Computed values

| formula | space group | functional | remark | result |
|---|---|---|---|---|
| cubic Cr1 Ga4 | Im-3m, cubic | r²SCAN + SOC | The undoped crystal's own electrons and holes change the coefficient by 10 μV/K or more up to 10²¹ per cm³ at 300 K, up to 10²¹ at 600 K and up to 10²¹ at 900 K, and the second set's often at heavier doping and lower temperature too. Those values hang on the overlap, and on giving electrons and holes the same relaxation time. HSE06 gives these bands no gap | undoped Seebeck coefficient with scattering by density of states (300 K) -31 μV/K; undoped Seebeck coefficient with scattering by density of states (600 K) -54 μV/K; undoped Seebeck coefficient with scattering by density of states (900 K) -59 μV/K |
| Cu2GeS3 | Imm2 | r²SCAN + SOC | The undoped crystal's own electrons and holes change the coefficient by 10 μV/K or more up to 10²⁰ per cm³ at 300 K, up to 10²⁰ at 600 K and up to 10²¹ at 900 K, and the second set's often at heavier doping and lower temperature too. Those values, of which some even have their sign reversed, hang on the overlap, and on giving electrons and holes the same relaxation time. r2SCAN can close a real gap. HSE06 gives these bands a gap of 0.65 eV | undoped conductivity over relaxation time (a, 300 K) 7.0 ×10¹⁸ per Ω m s; undoped conductivity over relaxation time (a, 600 K) 17 ×10¹⁸ per Ω m s; undoped conductivity over relaxation time (a, 900 K) 29 ×10¹⁸ per Ω m s; undoped conductivity over relaxation time (b, 300 K) 1.6 ×10¹⁸ per Ω m s; undoped conductivity over relaxation time (b, 600 K) 3.2 ×10¹⁸ per Ω m s; undoped conductivity over relaxation time (b, 900 K) 4.7 ×10¹⁸ per Ω m s |
| tetragonal As1 Ga1 O4 | I4<sub>1</sub>md, tetragonal | r²SCAN | - | mean phonon frequency (Ga) 249 cm-1; mean phonon frequency (As) 296 cm-1; mean phonon frequency (O) 513 cm-1 |
| TbCrO4 | I4122 | r²SCAN+U | without LO-TO splitting | highest zone-center phonon 897 cm⁻¹ |